Simulation summary

[DFT-PBEsol] BaSi6 (space group Cmcm), neutral Si interstitial, 28-atom cell, Si-rich (remark: doubtful: it relaxed to a cell whose proportions differ from the given one's by over 8%): formation energy = 2.09 eV
[DFT-PBEsol] TiCu3O4 (space group P2/m), neutral O vacancy (3-fold site), 32-atom cell, from the pure elements: formation energy = 3.86 eV